DFT results

transition-state theory on r2SCAN+rVV10 (no better than guessing on published processes) run on bare W(110) versus amorphous Si3N4 with 4.3 NH2 and 4.3 NH per nm², initial uptake of MoCl5 after the inhibitor acetic acid (100 Pa; a layer with a one-molecule gap in each cell wherever it stays), precursor at 10 Pa (remark: this method missed its lab check on sticking probabilities; first steps on ideal surfaces, not a film's selectivity; one patch of a glass that a learned potential made; the limits are for a further step that takes 1 s or no time; the slab has a lower form; this approach missed its lab check on selectivity; uptake on Si3N4 is rough; uptake on W(110) is rough) finished: lower bound on the orders of magnitude by which uptake is faster on W(110) than on Si3N4 at 400 °C = -4.4, orders of magnitude by which uptake on W(110) is faster than on Si3N4 at 400 °C, upper limit = 0.2